Computed values

HfO2 (No. 29), Ti_Hf–O_i, q = +2, 3-coordinate O site, point group C1
functional: r2SCAN meta-GGA
bond length O-O (the shortest at the defect): 1.456 Å
bond length O-O (the 2nd shortest at the defect): 1.479 Å
net spin moment: 0 μB